{"compound": "Σ19 (116)[1-10] symmetric tilt grain boundary in fcc Al", "method": "RPBE", "remark": "not checked against measurements; a lower structure may exist; the cut leaves faces that lie above the crystal's plain ones", "work of separation [J/m²]": 1.42}
{"compound": "body-centred cubic W(110) / B / body-centred cubic W(110) stack with B at 12.3 × 10¹⁴ cm⁻²", "system": "sequence from the lowest layer up, close-packed atomic rows parallel to each other", "method": "r2SCAN", "remark": "this method missed its lab check; an idealized interface; the parted faces rebuild", "work of separation (at the weakest cut) [J/m²]": 5.54}